Calculated properties

Compound & Symmetry & Theory & Calculated electronic band gap [eV] \\
\hline
Na₄Pt₃RhO₈ & C2/m & DFT-r2SCAN & 0.10 \\
Mn₄Pd₅Pt₄ & I4/m & DFT-r2SCAN & 0.00 \\
HfIr₆Ga₅ & Immm & DFT-r2SCAN & 0.00 \\
TlCeSn₂Br₈ & P2/m & r2SCAN+U & 2.07 \\
Tl₂Cr₃S₆ & C2/m & DFT-HSE06 & 0.00 \\
Tl₃Ce₃TiS₈ & R3̄m & r2SCAN+rVV10 & 0.00 \\
BiMnIrO₆ & P4₂nm & DFT-HSE06 & 0.00 \\
BaCu₄Al₂ & I4/mcm & DFT-r2SCAN & 0.00 \\
KNa₂AuS₂ & Pnnm & DFT-HSE06 & 3.66 \\
PdAsTe & P213 & DFT-HSE06 & 0.00 \\
lithium tetrahydridogallate (LiGaH₄) & Cmcm & DFT-HSE06 & 5.68 \\
Ba₃BiRh₂O₉ & P3̄m1 & DFT-r2SCAN & 0.00 \\